Computed values

free-standing (010) slab of polar orthorhombic (Pca21) ZrO₂ with 6 cation layers, polar axis ∥ c, uncapped, 2×1 cell, Zr-site La doping in the surface cation plane, 2 La and 1 O vacancy per 54 Å² by one-shot HSE06 on r2SCAN+rVV10 orbitals and geometries (remark: not checked against measurements; includes a lasting rearrangement of the host) → ΔE_sol(La) (hex. La₂O₃ in, monoclinic ZrO₂ out) -0.526 eV per La